Q: What does r2SCAN give for Sc₂Te₂Se in R3̄m, #166?
A: The density ρ is 4.94 g/cm3, the decomposition energy (negative if stable) is 73 meV/atom and the atomization energy per atom is 4.57 eV atom⁻¹.

Q: What does the study of doping limits (r2SCAN+rVV10, against HSE06's band edges) give for AgAu2In3O6 in C2/m?
A: The E_pin(p-type) − E_VBM is -0.77 eV and the depth of the n-type pinning level below the bottom of the conduction band is 0.03 eV.

Q: What does HSE06 give for Zn2AsI in I-42d?
A: The theoretical bandgap is 2.24 eV.

Q: What does r2SCAN give for Co₈Al in I4/mmm, #139?
A: The formation energy is -0.07 eV atom⁻¹.